Simulation summary

Task: estimate the r²SCAN+SOC result for the (110) surface of VMo2 (Cmcm) (12.0 Å film).
Answer: E_vac − E_F 3.7 eV

Task: estimate the PBEsol result for a (1 1 0) slab of NbPdZn2 (P4/mmm) (8.1 Å thin film).
Answer: E_vac − E_F 4.5 eV

Q: What does HSE06 give for a (1 1 0) slab of MgTiZn2 (Fm-3m) (11.1 Å thin film)?
A: The E_vac − E_F is 4.4 eV.

Task: estimate the HSE06 result for a (0 1 0) slab of Ti5Sb (Cmmm) (6.5 Å thin film).
Answer: E_vac − E_F 4.4 eV

Task: estimate the r²SCAN result for a (1 1 0) slab of Sc3ZnAl2 (P4/mmm) (9.3 Å thin film) (remark: doubtful: the cells may differ in a second way, such as a distortion that only some of them made, so their differences needn't come from the stated change).
Answer: E_vac − E_F 3.7 eV

Experiment gives YSi2 (phase not stated) a work function of 3.26 eV.
Q: What does HSE06 give for a (10-11) slab of YSi2 (P6/mmm) (7.8 Å thin film) (remark: doubtful)?
A: The E_vac − E_F is 4.0 eV.

Q: What does r²SCAN give for a (1 0 0) slab of YNi2B2C (I4/mmm) (5.3 Å thin film)?
A: The E_vac − E_F is 4.0 eV.

Task: estimate the r²SCAN result for a (010) film of PdNiSn (about 9 Å thick (on the ordered crystal's own axes)).
Answer: E_vac − E_F 4.6 eV